Simulation summary

bare m-ZrO2(-111) surface, ordered monolayer of the amine C8H19N (R-NH2 → RNH2*, R = octyl), 2.25 molecules per nm², 1 per cell by BEEF-vdW on rev-vdW-DF2 geometries (remark: not checked against measurements) → reaction energy per molecule relative to the uncoated surface and gas-phase molecules (negative = favorable) -1.42 eV
bare wurtzite ZnO(10-10), ordered monolayer of the phosphonic acid C18H39O3P (R-PO(OH)2 → RPO3H* + H*, R = octadecyl, H* on a surface anion), 3.98 molecules per nm², 2 per cell by BEEF-vdW on rev-vdW-DF2 geometries (remark: not checked against measurements; a proton has passed between the heads, so the equation gives their average form) → reaction energy per molecule relative to the uncoated surface and gas-phase molecules (negative = favorable) -3.66 eV
clean Au(111), ordered monolayer of the thiol C12H26S (R-SH → RS* + ½ H2, R = dodecyl), 4.58 molecules per nm², 1 per cell by optB88-vdW on rev-vdW-DF2 geometries (remark: not checked against measurements; without the metal adatoms that real thiolates bind; without the herringbone reconstruction) → reaction energy per molecule relative to the uncoated surface and gas-phase molecules (negative = favorable) -1.89 eV
clean Ag(111), ordered monolayer of the thiol C8H18S (R-SH → RS* + ½ H2, R = octyl), 3.97 molecules per nm², 2 per cell by BEEF-vdW on rev-vdW-DF2 geometries (remark: not checked against measurements; without the metal adatoms that real thiolates bind) → reaction energy per molecule relative to the uncoated surface and gas-phase molecules (negative = favorable) -0.75 eV
bare m-HfO2(-111) surface, ordered monolayer of the phosphonic acid C18H39O3P (R-PO(OH)2 → RPO3H* + H*, R = octadecyl, H* on a surface anion), 4.58 molecules per nm², 2 per cell by r2SCAN+rVV10 on rev-vdW-DF2 geometries (remark: not checked against measurements; a proton has passed between the heads, so the equation gives their average form) → reaction energy per molecule relative to the uncoated surface and gas-phase molecules (negative = favorable) -4.36 eV
pristine (100) face of TiN, ordered monolayer of the phosphonic acid C4H11O3P (R-PO(OH)2 → RPO3H* + ½ H2, R = butyl), 3.2 molecules per nm², 2 per cell by optB88-vdW on rev-vdW-DF2 geometries (remark: not checked against measurements) → reaction energy per molecule relative to the uncoated surface and gas-phase molecules (negative = favorable) -3.63 eV
clean Cu(111), ordered monolayer of the thiol C11H22S (R-SH → RS* + ½ H2, R = undec-10-enyl), 5.21 molecules per nm², 2 per cell by rev-vdW-DF2 (remark: not checked against measurements; without the metal adatoms that real thiolates bind) → reaction energy per molecule relative to the uncoated surface and gas-phase molecules (negative = favorable) -1.92 eV, grafting energy per unit area from the vapour onto the ungrafted surface (negative = favourable) -10.0 eV/nm²
α-quartz SiO2(0001) surface with a geminal silanol density of 9.7 nm⁻², ordered monolayer of the aminosilane C15H35NOSi (O-H* + R-SiMe2(NMe2) → O-SiMe2R* + HNMe2, R = 11-hydroxyundecyl), 1.95 molecules per nm², 2 per cell by r2SCAN+rVV10 on rev-vdW-DF2 geometries (remark: not checked against measurements) → reaction energy per molecule relative to the uncoated surface and gas-phase molecules (negative = favorable) -1.33 eV
hydroxyl-covered (0001) plane of α-phase Al2O3 with 15.3 × 10¹⁴ bridging OH groups per cm², ordered monolayer of the aminosilane C22H49NSi (O-H* + R-SiMe2(NMe2) → O-SiMe2R* + HNMe2, R = octadecyl), 3.41 molecules per nm², 2 per cell by r2SCAN+rVV10 on rev-vdW-DF2 geometries (remark: not checked against measurements) → reaction energy per molecule relative to the uncoated surface and gas-phase molecules (negative = favorable) -0.83 eV
bare m-WO3(001) surface, ordered monolayer of the carboxylic acid C11H5F17O2 (R-COOH → RCOO* + H*, R = 1H,1H,2H,2H-perfluorodecyl, H* on a surface anion), 3.69 molecules per nm², 2 per cell by r2SCAN+rVV10 on rev-vdW-DF2 geometries (remark: not checked against measurements; protons moved, so the layer isn't quite the equation's product) → reaction energy per molecule relative to the uncoated surface and gas-phase molecules (negative = favorable) -2.26 eV
clean Mo(110), ordered monolayer of the sulfonic acid C18H38O3S (R-SO3H → RSO3* + ½ H2, R = octadecyl), 4.09 molecules per nm², 2 per cell by optB88-vdW on rev-vdW-DF2 geometries (remark: not checked against measurements) → reaction energy per molecule relative to the uncoated surface and gas-phase molecules (negative = favorable) -4.63 eV
clean W(110), ordered monolayer of the phosphonic acid C8H19O3P (R-PO(OH)2 → RPO3H* + ½ H2, R = octyl), 4.72 molecules per nm², 1 per cell by rev-vdW-DF2 (remark: not checked against measurements) → reaction energy per molecule relative to the uncoated surface and gas-phase molecules (negative = favorable) -3.43 eV, grafting energy per unit area from the vapour onto the ungrafted surface (negative = favourable) -16.2 eV/nm², φ (uncoated substrate) 5.07 eV
bare Co(0001), ordered monolayer of the phosphonic acid C6H7O3P (R-PO(OH)2 → RPO3* + H2, R = phenyl), 4.76 molecules per nm², 2 per cell by r2SCAN+rVV10 on rev-vdW-DF2 geometries (remark: not checked against measurements) → reaction energy per molecule relative to the uncoated surface and gas-phase molecules (negative = favorable) -2.38 eV, φ (uncoated substrate) 5.14 eV
TiO2 (anatase, (101) surface, no adsorbates), ordered monolayer of the thiol C12H26S (R-SH → RS* + H*, R = dodecyl, H* on a surface anion), 2.58 molecules per nm², 1 per cell by BEEF-vdW on rev-vdW-DF2 geometries (remark: not checked against measurements; protons moved, so the layer isn't quite the equation's product) → reaction energy per molecule relative to the uncoated surface and gas-phase molecules (negative = favorable) -1.35 eV
pristine (111) face of Cu2O, ordered monolayer of the thiol C11H25NS (R-SH → RS* + H*, R = 11-aminoundecyl, H* on a surface anion), 4.84 molecules per nm², 3 per cell by BEEF-vdW on rev-vdW-DF2 geometries (remark: not checked against measurements; a non-stoichiometric surface may be more stable; the molecules pull a cation off the surface, and may etch it) → reaction energy per molecule relative to the uncoated surface and gas-phase molecules (negative = favorable) -2.19 eV
clean Ir(111), ordered monolayer of the thiol C18H38S (R-SH → RS* + ½ H2, R = octadecyl), 5.24 molecules per nm², 1 per cell by r2SCAN+rVV10 on rev-vdW-DF2 geometries (remark: not checked against measurements; a thicker slab probably binds a little more strongly) → reaction energy per molecule relative to the uncoated surface and gas-phase molecules (negative = favorable) -3.04 eV
β-Si3N4(0001) with surface densities of 6.0 nm⁻² for OH and 6.0 nm⁻² for NH, ordered monolayer of the silanetriol C12H12O3Si (O-H* + R-Si(OH)3 → O-Si(OH)2R* + H2O, R = biphenyl-4-yl), 4 molecules per nm², 2 per cell by BEEF-vdW on rev-vdW-DF2 geometries (remark: not checked against measurements; the silanes aren't cross-linked) → reaction energy per molecule relative to the uncoated surface and gas-phase molecules (negative = favorable) -0.47 eV
clean Ru(0001), ordered monolayer of the thiol C8H18S (R-SH → RS* + ½ H2, R = octyl), 3.97 molecules per nm², 1 per cell by r2SCAN+rVV10 on rev-vdW-DF2 geometries (remark: not checked against measurements) → reaction energy per molecule relative to the uncoated surface and gas-phase molecules (negative = favorable) -2.93 eV, φ (uncoated substrate) 5.17 eV